First-principles data

pristine β-Si3N4(0001), Si atom (in C5H16NSi2; bonded to N and 2 C, and to N of the surface) of reacted SiMe3(NHSiMe3) (split into C5H16NSi2 (on N and Si) and CH3 (on Si)), surface coverage 0.67 nm⁻²; r2SCAN ΔSCF on r2SCAN+rVV10 geometries (remark: its lab check passed, but had no case like this; the surface is metastable, as it has a lower form; other products may be lower); Si 2p3/2 binding energy (referenced to the vacuum level of the adsorbate-free surface, calibrated to one measured line): 107.07 eV; Si 2p3/2 BE shift from the substrate signal: 0.26 eV; initial-state Si 2p3/2 chemical shift referenced to the substrate signal: 0.06 eV; final-state (screening) contribution to the Si 2p3/2 binding energy shift from the substrate line: 0.20 eV